Calculated properties

isolated slab with 6 metal-atom layers built from bulk P21/c ZrO2 in the (001) orientation, relaxed in-plane lattice parameters, as-cut surface areas, clean surfaces
functional: r²SCAN+rVV10
remark: not checked against measurements; the film left that phase as it relaxed, and what it became depends on the search
effective CN in cation plane 1, numbered from the surface inward and averaged over both faces: 5.0
effective CN in cation plane 2, numbered from the surface inward and averaged over both faces: 6.2
effective CN in cation plane 3, numbered from the surface inward and averaged over both faces: 6.5